Crystal & Space group & Case & Theory & Remark & γ$_{surf}$ [J/m²] \\
\hline
tetragonal Pt$_{2}$Pd$_{3}$Cu intermetallic & P4/mmm & (110) surface, 3.9 Å thick layer & HSE06 hybrid DFT & doubtful: it includes the strain energy of another functional's geometry & 1.72 \\
tetragonal Ta$_{2}$Mo$_{3}$ intermetallic & P4/mmm & (101) surface, 12.5 Å thick layer & r2SCAN meta-GGA & - & 3.51 \\